Formula & Symmetry & Method & Formation enthalpy [eV per atom] \\
\hline
trigonal Nb$_2$PtS$_4$Se$_2$ & P3m1, no. 156 & HSE06+D3(BJ) & -0.89 \\
trigonal CGe$_4$Si$_3$ & P3m1, no. 156 & r²SCAN+SOC & 0.29 \\